crystal	symmetry	case	method	energy relative to the unstrained structure [meV per atom]	shear stress σ$_s$ [GPa]
wurtzite InN	P63mc	+2.4% shear strain between [0001] and [1-100]	GGA-PBEsol	1.306	1.138